Simulation summary

Q: What does optB86b-vdW give for SnCdAsSb (space group R3m, rhombohedral)?
A: The density of states within about 0.2 eV of the Fermi level is 0.083 states/eV per atom.

Q: What does vdW-DF3-opt2 give for the (001) surface of Sc2Ge (space group P4/nmm) (14.8 Å film)?
A: The density of states within about 0.2 eV of the Fermi level is 0.698 states/eV per atom.

Q: What does LDA give for AlCu (space group P21/m)?
A: The density of states within about 0.2 eV of the Fermi level is 0.254 states/eV per atom and the mean Fermi velocity is 10.06 10⁵ m/s.

Task: estimate the LDA result for the (001) face of Pd$_2$B (space group Pnnm, orthorhombic) (6.2 Å thin film) (remark: doubtful).
Answer: density of states within about 0.2 eV of the Fermi level 0.429 states/eV per atom

Q: What does WC give for the (001) face of Pt$_2$W (space group Cmcm, orthorhombic) (6.8 Å thin film)?
A: The density of states within about 0.2 eV of the Fermi level is 0.587 states/eV per atom.

Q: What does HSE06 give for Y3Pt2Ni (space group P4/mmm)?
A: The density of states within about 0.2 eV of the Fermi level is 0.466 states/eV per atom.

Task: estimate the HISS result for IrRu$_3$ (space group P6$_3$/mmc, hexagonal).
Answer: density of states within about 0.2 eV of the Fermi level 0.689 states/eV per atom

Task: estimate the r²SCAN result for the (100) face of nickel arsenic sulfide (space group Pca2$_1$, orthorhombic) (11.2 Å thin film).
Answer: density of states within about 0.2 eV of the Fermi level 0.454 states/eV per atom

Q: What does PBEsol give for the (100) face of RhGeO$_4$ (space group Cmmm, orthorhombic) (12.6 Å thin film)?
A: The density of states within about 0.2 eV of the Fermi level is 0.542 states/eV per atom.

Q: What does PBEsol give for the (110) face of Ga$_4$PdSc$_5$ (space group P4/mmm, tetragonal) (9.4 Å thin film)?
A: The density of states within about 0.2 eV of the Fermi level is 0.779 states/eV per atom.

Q: What does HSE06+D3(BJ) give for TaBSe (space group R$\bar{3}$m, rhombohedral)?
A: The density of states within about 0.2 eV of the Fermi level is 0.128 states/eV per atom.

Q: What does MVS give for the (010) face of Al$_2$CuNi$_2$Ti (space group Amm2, orthorhombic) (8.5 Å thin film)?
A: The density of states within about 0.2 eV of the Fermi level is 0.613 states/eV per atom.

Q: What does r²SCAN give for NiSn (space group P6/mmm)?
A: The density of states within about 0.2 eV of the Fermi level is 0.598 states/eV per atom.

Task: estimate the TM result for Nb$_3$N$_2$ (space group R$\bar{3}$c, rhombohedral).
Answer: density of states within about 0.2 eV of the Fermi level 0.510 states/eV per atom

Task: estimate the PBEsol result for a (101) thin film of ZnRh$_5$ (roughly 10 Å in thickness, a {331} face of the cubic parent, outermost rhodium substituted with iridium).
Answer: density of states within about 0.2 eV of the Fermi level 1.292 states/eV per atom

Q: What does PBEsol give for the (110) surface of Ba3MgAg2 (space group P4/mmm) (11.4 Å film)?
A: The density of states within about 0.2 eV of the Fermi level is 1.110 states/eV per atom.

Q: What does r²SCAN give for the (010) surface of Hf3Mo2Pd (space group Cmmm) (13.7 Å film)?
A: The density of states within about 0.2 eV of the Fermi level is 0.927 states/eV per atom.

Task: estimate the PBEsol+SOC result for the (111) face of neptunium dihydride (space group Fm$\bar{3}$m, cubic) (5.9 Å thin film) (remark: not the ground state; doubtful: differences from other cells or methods may come from unequal k-meshes, smearings or other settings).
Answer: density of states within about 0.2 eV of the Fermi level 1.458 states/eV per atom, largest spin moment on one atom 3.514 μB and largest orbital moment on one atom, in size 2.898 μB

Task: estimate the vdW-DF-cx result for the (010) face of Zn$_6$Cu$_2$Mn (space group C2/m, monoclinic) (7.6 Å thin film) (remark: not the ground state; doubtful).
Answer: density of states within about 0.2 eV of the Fermi level 0.450 states/eV per atom and spin polarisation near the Fermi level -39.81 %

Q: What does MS-B86bl give for a (001) thin film of Ga$_2$AuBa (slab thickness of about 14 Å, surface indexed in the ordered cell)?
A: The density of states within about 0.2 eV of the Fermi level is 0.533 states/eV per atom.

Q: What does PBEsol give for the (110) surface of CaWF6 (space group Fm-3m) (8.9 Å film)?
A: The density of states within about 0.2 eV of the Fermi level is 1.641 states/eV per atom.

Q: What does HSE06 give for the (100) face of ZnCuPt$_2$ (space group I4/mmm, tetragonal) (9.9 Å thin film)?
A: The density of states within about 0.2 eV of the Fermi level is 0.260 states/eV per atom.

Task: estimate the v2-sregTM result for the (110) face of Al$_3$Nb$_2$ (space group C2/m, monoclinic) (9.7 Å thin film).
Answer: density of states within about 0.2 eV of the Fermi level 0.590 states/eV per atom

Task: estimate the r²SCAN result for the (11$\bar{2}$0) face of Cu$_4$Ag$_2$Pt (space group R3m, rhombohedral) (6.8 Å thin film).
Answer: density of states within about 0.2 eV of the Fermi level 0.394 states/eV per atom

Task: estimate the TM result for the (100) face of NiNbAs (space group Pnma, orthorhombic) (12.5 Å thin film).
Answer: density of states within about 0.2 eV of the Fermi level 0.660 states/eV per atom

Task: estimate the r²SCAN+rVV10 result for the (100) face of Cu$_5$Co$_2$ (space group Immm, orthorhombic) (4.9 Å thin film) (remark: doubtful: the run may have ended in a false, metastable or unconverged electronic or spin state).
Answer: density of states within about 0.2 eV of the Fermi level 0.459 states/eV per atom, spin polarisation near the Fermi level -30.98 % and largest spin moment on one atom 2.081 μB

Task: estimate the HSE06 result for the (100) face of In$_2$PtSc (space group I4/mmm, tetragonal) (9.0 Å thin film) (remark: doubtful).
Answer: density of states within about 0.2 eV of the Fermi level 0.402 states/eV per atom

Task: estimate the HSE06 result for the (100) face of AgAuCa$_6$ (space group I4/mmm, tetragonal) (5.2 Å thin film).
Answer: density of states within about 0.2 eV of the Fermi level 0.746 states/eV per atom

Q: What does PBEsol give for the (100) face of In$_3$PtBa (space group I4mm, tetragonal) (7.1 Å thin film) (remark: doubtful)?
A: The density of states within about 0.2 eV of the Fermi level is 0.669 states/eV per atom.

Task: estimate the HSE03 result for the (110) face of AlCuCoIr (space group F$\bar{4}$3m, cubic) (4.1 Å thin film).
Answer: density of states within about 0.2 eV of the Fermi level 0.378 states/eV per atom, spin polarisation near the Fermi level -7.44 % and largest spin moment on one atom 2.003 μB

Task: estimate the HSE06 result for a sheet of PdNb2S2Se4 (space group C2/m) (1 layer).
Answer: density of states within about 0.2 eV of the Fermi level 0.133 states/eV per atom

Task: estimate the MS-B86bl result for the (10$\bar{1}$0) face of AlAu$_2$Zr (space group P6$_3$/mmc, hexagonal) (3.8 Å thin film).
Answer: density of states within about 0.2 eV of the Fermi level 1.124 states/eV per atom